Calculated properties

Formula; Case; Functional; Remark; q for all EF within the Ge band gap [e]
interstitial hydrogen near the GeO2/Ge(110) heterointerface; 4.8 Å from interface 2 in a-GeO2, bonded to 1 O for q = +1 and to 1 O for q = -1; DFT-r2SCAN; "one site in one model; shallow levels aren't counted; its depth differs with its charge"; 1
interstitial hydrogen near the HfO2/Ge(001) heterointerface; 0.1 Å into the Ge from interface 2, the lower (001) face of Ge against HfO2, bonded to 1 O at charge +1, bonded to 1 O at charge -1; DFT-HSE06; "one site in one model; shallow levels aren't counted; includes a wider rearrangement of the stack; its depth differs with its charge"; 1
a Ge dangling bond (backed by three Ge) with added NH2 near the interface of Al2O3 on Ge(001); 0.5 Å into the Ge from interface 2, the lower (001) face of Ge against Al2O3; HISS; "one site in one model; shallow levels aren't counted; a lower structure may be missing; its depth differs with its charge"; 0.00